First-principles data

Q: What does DFT (PBEsol) give for Co3Al5 in Pm (+2% biaxial strain in the (001) plane)?
A: The longest center-to-vertex distance in the Al coordination polyhedron is 2.857 Å and the out-of-plane strain normal to (001) is -1.253 %.